DFT results

When a substitutional vanadium impurity at the Mo site in dimolybdenum carbide (space group Pbcn) is calculated with RPBE on r²SCAN geometries (remark: not checked against measurements), the solution energy (against bulk V and bulk Mo) is -0.65 eV.
When the B interstitial (B_i) in iridium dioxide (space group P42/mnm) (energetically preferred site, surrounded by 4 O, B chemical potential set by rhombohedral α-B) is calculated with r²SCAN+rVV10 on rescaled r²SCAN geometries (remark: not checked against measurements), the solution energy (without zero-point energy) is -0.53 eV.
We ran DFT (r2SCAN) on the Os interstitial (Os_i) in tungsten disilicide (space group I4/mmm) (remark: not checked against measurements; may not be converged with the cell's size) and found that its solution energy (against bulk Os) is 6.55 eV.
We ran DFT (r2SCAN) on a substitutional Au impurity at the Ti site (Au_Ti) in titanium diboride (space group P6/mmm) (remark: not checked against measurements; may not be converged with the cell's size) and found that its solution energy (against bulk Au and bulk Ti) is 7.78 eV.
We ran optB86b-vdW on r²SCAN geometries on a substitutional Na impurity at the Ir site (Na_Ir) in iridium monosilicide (space group Pnma) (Δμ_i ≤ 0 and vacancy E_f ≥ 0 as the only bounds on the rich limits, no limits from other compounds) (remark: not checked against measurements) and found that its solution energy (Ir-rich, Na from bulk Na) is 2.14 eV and its solution energy (Si-rich, Na from bulk Na) is 0.84 eV.
When one He atom in amorphous Y2O3 (at one cell's lowest site, centred 2.43 Å from the nearest atom of the undisturbed glass, closest contact He to Y 2.46 Å) is calculated with r²SCAN on r²SCAN+rVV10 geometries (remark: not checked against measurements; a learned potential made the glass), the solution energy (from the free gas, negative if bound) is 0.21 eV.
When the V_P–B complex in molybdenum phosphide (space group P-6m2) (B coordinated by 6 Mo, vacancy formation energy included, B from B2H6 releasing H2, removed P referenced to elemental P) is calculated with DFT (r2SCAN) (remark: not checked against measurements), the solution energy (without zero-point energy) is 1.37 eV and the solution energy (with zero-point energy) is 1.01 eV.
We ran r²SCAN+rVV10 on rescaled r²SCAN geometries on the V_Si–I complex in titanium disilicide (space group Fddd) (I adjacent to 5 Ti and 9 Si, including the cost of creating the Si vacancy, relative to gas-phase I2 and pure silicon) (remark: not checked against measurements) and found that its solution energy (without zero-point energy) is 2.40 eV and its solution energy (with zero-point energy from r2SCAN) is 2.43 eV.
We ran r²SCAN on r²SCAN+rVV10 geometries on one Ar atom in amorphous MgSiO3 (at one cell's lowest site, centred 2.27 Å from the nearest atom of the undisturbed glass, closest contact Ar to O 2.66 Å) (remark: not checked against measurements; a learned potential made the glass) and found that its solution energy (from the free gas, negative if bound) is 0.97 eV.
When amorphous Ti47N33O20 with one added V atom (relaxed from the largest voids, site-averaged) is calculated with RPBE on r²SCAN geometries (remark: not checked against measurements; a learned potential made the glass; an estimate, as the glass settled further at some sites), the solution energy (against bulk V) is 0.58 eV.